| compound | space group | case | method | local magnetic moment on Y in the transition state [μB] | transition-state relaxation volume [Å3] | minimum Y-N distance at the transition state [Å] |
|---|---|---|---|---|---|---|
| Ti<sub>2</sub>N | P4<sub>2</sub>/mnm, no. 136 | vacancy-mediated migration of Y, on the Ti sublattice, in a pair with one Ti vacancy | r2SCAN | 0 | 8.2 | 2.20 |